Simulation summary

Ba3GdFe2O9 (P3m1) by r²SCAN+U -> energy above hull 11 meV/atom, density 6.42 g/cm³
CuYS$_{2}$ (P2/m) by r²SCAN with spin–orbit coupling -> valence spin splitting 0.00 meV, valence spin splitting coefficient α 0.00 eV Å, conduction spin splitting 0.00 meV, conduction spin splitting coefficient α 0.00 eV Å
MnMgY$_{2}$O$_{6}$ (C2/m) by r²SCAN+U -> mean spins with what they induce (Mn) 3 μB
MoScEu$_{2}$O$_{6}$ (P2$_{1}$/c) by HSE -> calculated least direct gap 0.08 eV
Rb$_{2}$VO$_{8}$P$_{2}$ (Pnma) by r²SCAN+U -> mean Bader basin volume (Rb) 27.7 Å³, mean Bader basin volume (V) 8.2 Å³, mean Bader basin volume (P) 2.9 Å³, mean Bader basin volume (O) 17.7 Å³
Pt$_{3}$MnO$_{6}$ (Cmmm) by r²SCAN+U -> mean electron effective mass 2.60 electron masses
Ga$_{3}$In$_{3}$PtGe$_{2}$ (P$\bar{6}$2m) by r²SCAN -> mean Bader charge (Pt) -1.33 e, mean Bader charge (In) 0.50 e, mean Bader charge (Ga) 0.34 e, mean Bader charge (Ge) -0.59 e
IrRhCa$_{2}$N$_{2}$ (Pmmm) by r²SCAN -> nearest neighbours (Ir–N) 1.86 Å, nearest neighbours (Rh–N) 1.87 Å, nearest neighbours (Ca–N) 2.55 Å
RhRu$_{5}$Ta$_{6}$ (C2/m) by r²SCAN -> nearest neighbours (Ta–Ru) 2.63 Å, nearest neighbours (Ta–Rh) 2.66 Å
VCs$_{3}$Cl$_{7}$ (P4/mbm) by r²SCAN+U+rVV10 -> energy above hull 31 meV/atom, density 3.37 g/cm³
rhombohedral Na3PuBr6 (R3) by r²SCAN+rVV10 -> volume 31 Å³ per atom
GaFe$_{6}$Ge (P4/mmm) by r²SCAN -> permittivity at 633 nm (ε1) 0.58, permittivity at 633 nm (ε2) 18
Ta$_{2}$CaTl$_{2}$O$_{7}$ (C2/m) by r²SCAN+rVV10 shifted to the HSE06 gap -> refractive index at 589 nm (at 43° from a) 2.29, refractive index at 589 nm (along b) 2.33, refractive index at 589 nm (at 33° from c) 2.40
CsK2MgBr5 (Immm) by r²SCAN+rVV10 shifted to the HSE06 gap -> onset of direct absorption at 1 per μm 5.32 eV, calculated onset above band gap 0.20 eV, onset of direct absorption at 10 per μm 6.22 eV, direct absorption at 589 nm 0.00 per μm, efficiency of an ideal solar cell 0.5 μm thick by direct absorption 0.0 %
C$_{9}$H$_{9}$ClO$_{3}$ (P2$_{1}$) by r²SCAN+rVV10 -> nearest neighbours (H–O) 1.01 Å, nearest neighbours (C–H) 1.08 Å, nearest neighbours (C–O) 1.23 Å, nearest neighbours (C–C) 1.38 Å, nearest neighbours (C–Cl) 1.74 Å
NbU$_{3}$Sb$_{5}$ (P6$_{3}$/mcm) by r²SCAN+rVV10 -> calculated band gap 0.0 eV
Rh$_{9}$MnNb$_{2}$ (P4/mmm) by r²SCAN -> calculated band gap 0.0 eV
GaCuRbF$_{6}$ (C2) by r²SCAN+U -> nearest neighbours (Ga–F) 1.85 Å, nearest neighbours (Cu–F) 1.93 Å, nearest neighbours (Rb–F) 2.79 Å
SnAl$_{4}$Ga$_{3}$Sr$_{2}$ (P$\bar{4}$m2) by r²SCAN -> states at Fermi level with spin-orbit coupling 0.22 per eV per atom
ZnCa$_{2}$Ba (I4/mmm) by r²SCAN -> volume 38 Å³ per atom
C$_{12}$H$_{10}$CdN$_{2}$O$_{8}$ (P2/c) by r²SCAN+rVV10 -> formation energy -0.5 eV per atom
Au$_{5}$CuSi (P4/mmm) by r²SCAN -> resistivity times mean free path along worst axis 11.0 ×10⁻¹⁶ Ω m²
Bi$_{2}$Mg (Cmcm) by r²SCAN+rVV10 -> resistivity times mean free path along worst axis 29.5 ×10⁻¹⁶ Ω m²
Rh3Zn3Sb (R-3m) by r²SCAN -> field gradient Vzz (Rh) 2.62 ×10²¹ V/m², field gradient's asymmetry (Rh) 0.28, field gradient Vzz (Zn) 6.83 ×10²¹ V/m², field gradient's asymmetry (Zn) 0.36, quadrupole coupling size (Zn) 20.1 MHz, highest NQR line (Zn) 5.89 MHz